{"compound": "VFe", "space_group": "Pm-3m", "method": "PBEsol+DMFT", "calculated energy gap [eV]": 0.00}